| Formula | Symmetry | System | Functional | Remark | Result |
|---|---|---|---|---|---|
| hydroxylated α-Al2O3(0001), with 15.3 bridging OH per nm² | - | surface O atom (bonded to H and 2 Al, and to Hf of the adsorbate; donating 2 H bonds to O; 0.1 Å above the adsorbate-free surface's top heavy atom) beside the adsorbed product of the step O-H* + HfBr4 → O-HfBr3* + HBr, coverage 0.73 per nm² | PBEsol ΔSCF on r2SCAN+rVV10 geometries | its lab check passed, but had no case like this; the product may have lower forms | EB(O 1s) (adsorbate-free surface E_vac = 0, calibrated to one experimental line) 535.96 eV; XPS chemical shift of O 1s from the substrate component 1.62 eV |
| GaN (space group P63mc) doped with 1.2×10²¹ cm⁻³ Te (2.78% of the N sublattice) | - | periodic charge-neutral doping, pristine r2SCAN lattice constants, SOC not included | HSE06 on r2SCAN geometries | not checked against measurements | Fermi level position above the CBM (pristine host, same electron density, compensating jellium) 1.370 eV |
| N on O's site in amorphous InGaZnO4 | - | at an O site originally bonded to Ga at 1.88 Å, Ga at 1.96 Å, Zn at 2.08 Å, In at 2.28 Å, Fermi level at the conduction band minimum, against ½N2 and ½O2 | hybrid DFT (HSE06) | a learned potential made the glass; not checked against measurements, and a related check on crystals missed; a single hole may be bound too weakly; one site in one model | formation energy in charge state 0 4.87 eV |
| Hf2Si | I4/mcm, No. 140 | 0.2 at% Hf above stoichiometry | r2SCAN + dilute-defect thermodynamics | this method missed its lab check on diffusion in compounds | effective activation energy for Hf-vacancy-mediated diffusion in the basal plane at 300 °C (formation + migration) 7.13 eV |
| MoH2* → MoH* + H* on the Si-terminated Mo5Si3(110) surface | - | - | rev-vdW-DF2 | - | TS Mo···H distance (bond cleavage) 2.22 Å; absolute value of the transition-state imaginary frequency, frozen slab 381 cm^-1; transition-state net Bader charge of the adsorbate -0.49 e; change in forward activation energy on including zero-point energy -0.05 eV |
| CO on the Al-terminated (110) surface of Al3Ti | - | - | rev-vdW-DF2 | - | shortest adsorbate-to-substrate C–Ti bond distance 2.06 Å; intramolecular C–O bond length of the adsorbed species 1.18 Å |
| MoZrSi | Pnma, No. 62 | at the r2SCAN equilibrium geometry, lattice constants ordered b < a < c | DFT (PBEsol) | - | ballistic conductance per unit area across the (111) plane 0.349 ×10¹⁵ S/m² |
| MoOCl4 + N2H4 → Mo(NH2NH)(OH)Cl4 (addition, gas phase) | - | - | PW6B95-D3(BJ)//ωB97X-D3(BJ) | not checked against measurements | singlet TS enthalpy relative to isolated reactants (T = 298 K) 37.9 kJ/mol |
| the reaction Co(acac)3(g) + 2 SiH4(g) → CoSi2(s) + 2 CH3CCH(g) + 3 CH2CO(g) + 3 CO(g) + 15/2 H2(g) | - | acac: acetylacetonate | RPBE//rev-vdW-DF2 | this method missed its lab check, putting depositions too far uphill | electronic reaction energy ΔEr 9.54 eV; reaction Gibbs energy at 200 °C with all gaseous species at partial pressures of 1 bar -0.88 eV; reaction Gibbs energy at 300 °C with all gaseous species at partial pressures of 1 bar -2.72 eV; reaction Gibbs energy at 400 °C with all gaseous species at partial pressures of 1 bar -4.57 eV |
| first transition state in the aqueous cleavage of the Si-H bond of SiH(SiH3)2-H (a cluster model of silicon) by HO2⁻ (keeping its O-O bond) | - | 3 further explicit waters, etchant at 1 mol/L, associative path; at this point: Si-O forms | B3LYP-D4/C-PCM | - | r(Si–H_leaving) 1.539 Å; magnitude of the imaginary vibrational frequency 77 cm^-1; silicon–oxygen separation along the forming bond 2.195 Å; attack angle relative to the bond to the leaving group 177 degrees |
| gas-phase dissociation SbCl2(SMe) → SbCl(SMe) + Cl | - | - | CCSD(T)//ωB97X-D3(BJ) | not checked against measurements | ΔE_diss(0 K) 3.38 eV |
| surface reaction CHCCHCO_ads → CCCHCO_ads + H_ads on single-crystal Co(0001) | - | - | r2SCAN+rVV10//rev-vdW-DF2 | not checked against measurements; its magnetic state may differ from rev-vdW-DF2's | reaction energy with each species adsorbed separately 0.40 eV |